hafnium gallium phosphide (Hf6GaP2) in P-62m, (10-10)-oriented surface, d_slab = 6.2 Å / HISS / computed E_gap: 0.00 eV
Ni3GeSe4 (100) in I-42m, d_slab = 13.4 Å / HSE / computed E_gap: 0.00 eV